| Formula | System | Method | Remark | Result |
|---|---|---|---|---|
| adsorbate-free Rh(111) | N atom (bonded to O and Co) of intact adsorbed Co(CO)3(NO), coverage 1.01 × 10¹⁴ cm⁻² | RPBE ΔSCF on r2SCAN+rVV10 geometries | its lab check passed, but had no case like this; at best metastable, as a reacted form is lower | E_B(N 1s) (E_F = 0, calibrated to one experimental line) 400.26 eV |
| ScF3(100) at its fivefold site | reaction Sc(tfac)* + F* + Htfac(g) → Sc(tfac)2* + HF(g) (tfac = trifluoroacetylacetonate) at a top Sc atom (originally bonded to 5 F), 1.62 nm² cell | rev-vdW-DF2//r2SCAN+rVV10 | not checked against measurements; a state may be metastable; includes a rearrangement of the surface | ligand uptake energy (negative = exothermic) 0.69 eV |
| F-terminated Si(110) (one F per surface Si atom) | etch step (*Si)(*SiF)2SiF + H2O(g) → (*Si)(*SiF)2Si(OH) + HF(g) (H2O replacing F), 1.25 nm² surface cell | r2SCAN+rVV10 | - | change in zero-point energy from the adsorbed reactant to the transition state -0.02 eV; zero-point energy correction to the TS energy with respect to the isolated reactants 0.05 eV; ΔZPE for reactant adsorption 0.07 eV; vibrational zero-point energy of the separated products relative to that of the separated reactants -0.02 eV |
| parallel bilayer of GaSe-type AlSe on HfSe2 sliding from AbC AbbA to AbC BccB stacking | anion positions in capital letters, lowest plane first, strained to remove the lattice mismatch | LDA | not checked against measurements | peak interlayer shear stress (out of AbC AbbA stacking) 451 MPa |